Computed values

r²SCAN run on Ta2NbV (space group P4/mmm) finished: mean atoms-in-molecules (AIM) basin volume for Ta = 19.1 Å^3, mean atoms-in-molecules (AIM) basin volume for Nb = 17.1 Å^3, mean atoms-in-molecules (AIM) basin volume for V = 13.2 Å^3
r²SCAN run on LiNd6O4(BO3)3F2 (space group C2/c) finished: mean atoms-in-molecules (AIM) basin volume for Li = 3.1 Å^3, mean atoms-in-molecules (AIM) basin volume for Nd = 16.5 Å^3, mean atoms-in-molecules (AIM) basin volume for B = 1.5 Å^3, mean atoms-in-molecules (AIM) basin volume for O = 15.1 Å^3, mean atoms-in-molecules (AIM) basin volume for F = 13.4 Å^3
r²SCAN run on Ca2Pd4AgAs3 (space group P-4m2) finished: mean atoms-in-molecules (AIM) basin volume for Ca = 14.1 Å^3, mean atoms-in-molecules (AIM) basin volume for Pd = 20.4 Å^3, mean atoms-in-molecules (AIM) basin volume for Ag = 19.0 Å^3, mean atoms-in-molecules (AIM) basin volume for As = 21.0 Å^3
r²SCAN run on LaAg2PuO2Se2 (space group P4mm) finished: mean atoms-in-molecules (AIM) basin volume for Ag = 18.9 Å^3, mean atoms-in-molecules (AIM) basin volume for La = 19.5 Å^3, mean atoms-in-molecules (AIM) basin volume for Pu = 19.5 Å^3, mean atoms-in-molecules (AIM) basin volume for O = 12.7 Å^3, mean atoms-in-molecules (AIM) basin volume for Se = 27.2 Å^3
r²SCAN run on Ho4CoCd (space group F-43m) finished: mean atoms-in-molecules (AIM) basin volume for Ho = 22.1 Å^3, mean atoms-in-molecules (AIM) basin volume for Co = 26.6 Å^3, mean atoms-in-molecules (AIM) basin volume for Cd = 30.6 Å^3
r2SCAN+rVV10 run on K3PuZr2Te6 (space group C2/m) finished: mean atoms-in-molecules (AIM) basin volume for K = 22.0 Å^3, mean atoms-in-molecules (AIM) basin volume for Pu = 23.4 Å^3, mean atoms-in-molecules (AIM) basin volume for Zr = 16.5 Å^3, mean atoms-in-molecules (AIM) basin volume for Te = 45.6 Å^3
r²SCAN run on Ti3Fe3Ge2Si (space group P-62m) finished: mean atoms-in-molecules (AIM) basin volume for Ti = 10.1 Å^3, mean atoms-in-molecules (AIM) basin volume for Fe = 13.5 Å^3, mean atoms-in-molecules (AIM) basin volume for Ge = 18.9 Å^3, mean atoms-in-molecules (AIM) basin volume for Si = 14.8 Å^3
r²SCAN run on Mo3Mn (space group Pm-3n) finished: mean atoms-in-molecules (AIM) basin volume for Mo = 15.9 Å^3, mean atoms-in-molecules (AIM) basin volume for Mn = 12.2 Å^3
r²SCAN run on V3Cr2B6 (space group Cmmm) finished: mean atoms-in-molecules (AIM) basin volume for V = 8.2 Å^3, mean atoms-in-molecules (AIM) basin volume for Cr = 9.2 Å^3, mean atoms-in-molecules (AIM) basin volume for B = 8.1 Å^3
r²SCAN run on Rb2Sb4O11 (space group C2/m) finished: mean atoms-in-molecules (AIM) basin volume for Rb = 27.2 Å^3, mean atoms-in-molecules (AIM) basin volume for Sb = 9.1 Å^3, mean atoms-in-molecules (AIM) basin volume for O = 15.4 Å^3
r²SCAN run on RhPdGe2 (space group Pmn21) finished: mean atoms-in-molecules (AIM) basin volume for Rh = 16.9 Å^3, mean atoms-in-molecules (AIM) basin volume for Pd = 16.6 Å^3, mean atoms-in-molecules (AIM) basin volume for Ge = 14.4 Å^3
r2SCAN+rVV10 run on AmTc2O8 (space group P-3m1) finished: mean atoms-in-molecules (AIM) basin volume for Am = 19.2 Å^3, mean atoms-in-molecules (AIM) basin volume for Tc = 10.9 Å^3, mean atoms-in-molecules (AIM) basin volume for O = 16.0 Å^3